Crystal & Symmetry & Case & Method & Remark & Relative total energy (R3m phase taken as zero) [meV per atom] \\
\hline
2H-silicon carbide & #186 & wurtzite input cell & WC & doubtful: it includes the strain energy of another functional's geometry & 3.22 \\